Computed values

1. Sr<sub>3</sub>Ag<sub>2</sub>Mg<sub>2</sub>P<sub>4</sub> (space group P-3m1, trigonal), -1% (10-10) biaxial strain: PET-OMAD-S (machine-learned potential) (remark: without LO-TO splitting) highest-frequency Γ mode without LO–TO splitting 328 1/cm
2. LiTaSe<sub>2</sub> (space group P-6m2, hexagonal): WC mean atomic volume 18.3 Å^3/atom
3. Nb<sub>3</sub>Ru<sub>2</sub>Mo (space group Amm2, orthorhombic): r2SCAN mean atomic volume 16.1 Å^3/atom
4. Fr<sub>2</sub>CuAgTiTe<sub>4</sub> (space group C222, orthorhombic): HSE06 calculated E<sub>gap</sub> 1.76 eV